DFT results

## proton bound to O at the 180° domain wall on (100) in tetragonal PbTiO3, a and b fixed to the SrTiO₃ lattice, q = +1, defect site (0.5, 0.5, 0) in the paraelectric reference cell, 65 Å² of wall per defect
r²SCAN on r²SCAN+rVV10 geometries results
remark: not checked against measurements; uncorrected for its images' field, which can attract the wall
defect-to-DW binding energy (positive means attraction): 0.173 eV
defect energy offset between the two domains, magnitude: 0.001 eV

## Y dopant on the Hf site at the 180° (010) domain wall in orthorhombic Pca2_1 Hf₀.₅Zr₀.₅O₂, sign change of the tetragonal order parameter at a locally Pbca wall, polar sheets in register, layer-by-layer cation order along c, charge -1 defect at (x, y, z) = (0, 0, 0) of the nonpolar parent cell, one every 53 Å² of wall
r²SCAN on r²SCAN+rVV10 geometries results
remark: not checked against measurements; uncorrected for its images' field, which can attract the wall
defect-to-DW binding energy (positive means attraction): 0.044 eV
defect energy offset between the two domains, magnitude: 0.000 eV